DFT results

Formula  Symmetry  System  Theory  Largest atomic spin magnetic moment [μ_B]
tetragonal MoGaO₄(110) surface  #109  4.6 Å thick layer  DFT-HSE06  0.532